formula  symmetry  system  functional  result  experiment
monoclinic Cu2Au5  C2/c  -  r²SCAN  theoretical density 16.50 g/cm3; formation energy with respect to competing phases 29 meV per atom; energy of cohesion 3.57 eV atom⁻¹; total DOS at the Fermi energy 0.29 per eV per atom  -
triclinic Hf7TeO16  P1  -  r²SCAN  theoretical density 9.58 g/cm3; formation energy with respect to competing phases 37 meV per atom; energy of cohesion 7.27 eV atom⁻¹  -
tetragonal Li7BiSe2  I4/mmm  -  r²SCAN  theoretical density 3.75 g/cm3; formation energy with respect to competing phases 32 meV per atom; energy of cohesion 2.92 eV atom⁻¹  -
cubic TcN (technetium mononitride)  Pm-3m  -  r²SCAN  theoretical density 8.59 g/cm3; energy of cohesion 5.63 eV atom⁻¹; total DOS at the Fermi energy 0.694 per eV per atom  -
hexagonal Ti20Si5B32  P-62m  -  r²SCAN  theoretical density 4.43 g/cm3; formation energy with respect to competing phases 49 meV per atom; energy of cohesion 6.53 eV atom⁻¹; total DOS at the Fermi energy 0.20 per eV per atom  -
triclinic AuC12F23  P1  nonmagnetic calculation  rev-vdW-DF2  theoretical density 2.56 g/cm3  -
PrRu2Si2  I4/mmm  -  r²SCAN  theoretical density 7.57 g/cm3; formation energy with respect to competing phases -176 meV per atom; total DOS at the Fermi energy 0.41 per eV per atom  -
triclinic AgCu5Ge5BO18  P1  -  r2SCAN+U  theoretical density 3.66 g/cm3  -
triclinic Cu3Nb2O8  P-1  -  r2SCAN+U  theoretical density 5.59 g/cm3; formation energy with respect to competing phases 16 meV per atom  -
cubic LiIrIn2  Fm-3m  -  r²SCAN  theoretical density 10.47 g/cm3; formation energy with respect to competing phases -18 meV per atom; energy of cohesion 3.78 eV atom⁻¹; total DOS at the Fermi energy 0.35 per eV per atom  -
monoclinic NbMoAs2S4  P2_1/m  -  r²SCAN  theoretical density 4.67 g/cm3; formation energy with respect to competing phases 36 meV per atom; energy of cohesion 4.49 eV atom⁻¹; total DOS at the Fermi energy 0.22 per eV per atom  -
OsAsP  Pbca  -  r²SCAN  theoretical density 9.94 g/cm3; formation energy with respect to competing phases 157 meV per atom; energy of cohesion 5.05 eV atom⁻¹; total DOS at the Fermi energy 0.46 per eV per atom  -
Cs7TlSbTe4F23  P1  -  r2SCAN+rVV10  theoretical density 4.66 g/cm3; formation energy with respect to competing phases 92 meV per atom; energy of cohesion 3.66 eV atom⁻¹  -
Hg2InGa2AlS8  C2  -  r²SCAN  theoretical density 4.67 g/cm3; formation energy with respect to competing phases 15 meV per atom; energy of cohesion 3.32 eV atom⁻¹  -
hexagonal Zn2Ti3O8  P6_3mc  -  r2SCAN+rVV10  theoretical density 4.77 g/cm3; formation energy with respect to competing phases 37 meV per atom; energy of cohesion 5.98 eV atom⁻¹  ZnTi1.5O4 (alloy, spinel, Fd-3m): density 4.52 g/cm³ (X-ray density)
tetragonal AlTaO4 (aluminium tantalate)  I4_1md  -  r²SCAN  theoretical density 7.30 g/cm3; formation energy with respect to competing phases 42 meV per atom; energy of cohesion 6.99 eV atom⁻¹  AlTaO4 (alumotantite, Pbcn): density 7.47 g/cm³
triclinic BaZn3(NH2)3ClF4  P1  -  r²SCAN  theoretical density 3.44 g/cm3; formation energy with respect to competing phases 77 meV per atom; energy of cohesion 3.62 eV atom⁻¹  -
rhombohedral FeCo3Si4  R3  -  r²SCAN  theoretical density 6.71 g/cm3; formation energy with respect to competing phases 10 meV per atom; energy of cohesion 5.10 eV atom⁻¹; total DOS at the Fermi energy 0.23 per eV per atom  -
monoclinic Zr9Ti3C11  Cm  -  r²SCAN  theoretical density 6.10 g/cm3; energy of cohesion 7.43 eV atom⁻¹; total DOS at the Fermi energy 0.16 per eV per atom  -
Sr3LaZr4AsO11  P21  -  r²SCAN  theoretical density 5.53 g/cm3; formation energy with respect to competing phases 58 meV per atom; energy of cohesion 6.68 eV atom⁻¹  -
trigonal SbSI (antimony sulfide iodide)  P-3m1  -  r2SCAN+D4  theoretical density 4.98 g/cm3; formation energy with respect to competing phases 91 meV per atom  SbSI (phase not stated): density 5250 kg/m³ (273 K)
GaAl3N4  Pmn21  -  r2SCAN+rVV10  theoretical density 4.05 g/cm3; formation energy with respect to competing phases 2 meV per atom; energy of cohesion 5.62 eV atom⁻¹  -
Y3NiBi3  I-4m2  -  r²SCAN  theoretical density 8.11 g/cm3; formation energy with respect to competing phases 26 meV per atom; energy of cohesion 4.35 eV atom⁻¹; total DOS at the Fermi energy 0.13 per eV per atom  -
CoSc2HfO6  Ibca  -  r2SCAN+U+rVV10  theoretical density 5.99 g/cm3; formation energy with respect to competing phases 22 meV per atom  -
orthorhombic CsCuZrSe3  Cmcm  -  r2SCAN+rVV10  theoretical density 5.51 g/cm3; formation energy with respect to competing phases -89 meV per atom; energy of cohesion 4.52 eV atom⁻¹  -
orthorhombic LaGdUO6  Imm2  -  r²SCAN  theoretical density 8.60 g/cm3; formation energy with respect to competing phases 11 meV per atom; energy of cohesion 7.05 eV atom⁻¹  -
LiGdHg4Cd6Te6Se6  P1  -  r2SCAN+rVV10  theoretical density 6.32 g/cm3; formation energy with respect to competing phases 115 meV per atom; energy of cohesion 2.59 eV atom⁻¹  -
orthorhombic Cs3Li2GeAsP2  C222  -  rev-vdW-DF2  theoretical density 4.16 g/cm3; formation energy with respect to competing phases 29 meV per atom  -
Bi12HfO20  I23  -  r2SCAN+rVV10  theoretical density 9.46 g/cm3; formation energy with respect to competing phases 26 meV per atom; energy of cohesion 4.40 eV atom⁻¹  -
monoclinic Ca5Si2N6  C2/m  -  r²SCAN  theoretical density 3.06 g/cm3; formation energy with respect to competing phases 18 meV per atom; energy of cohesion 5.06 eV atom⁻¹  -
Y3BiN2  I4/mmm  -  r²SCAN  theoretical density 6.78 g/cm3; formation energy with respect to competing phases 108 meV per atom; energy of cohesion 5.61 eV atom⁻¹; total DOS at the Fermi energy 0.05 per eV per atom  -
tetragonal CaScGe  P4/nmm  -  r²SCAN  theoretical density 3.51 g/cm3; energy of cohesion 4.07 eV atom⁻¹; total DOS at the Fermi energy 0.137 per eV per atom  -